First-principles data

According to HISS, H interstitial in amorphous In-Ta-O (In:Ta = 5:1) (site mean, EF set to the CBM, μ = ½E(H₂)) (remark: a learned potential made the glass; not checked against measurements; single trapped electrons weren't searched, and may be lower in hybrids) has a formation energy (charge +1) of -0.30 eV and a formation energy (charge -1, counting only the hydride at -1) of 0.65 eV.
At the r2SCAN level, H interstitial close to the Si(111)/SiO₂ interface (5.2 Å into the amorphous SiO2 from interface 1, bonded to 1 H at charge +1, bonded to 1 H at charge -1, Fermi level at the VBM of Si, against H2 molecules) (remark: one site in one model; its rebonding leaves an atom further out short of a bond; the defect moves or rebonds away from this site; not checked against measurements) shows a formation energy (charge +1) of 0.30 eV, a formation energy (charge 0) of 0.28 eV and a formation energy (charge -1) of 1.01 eV.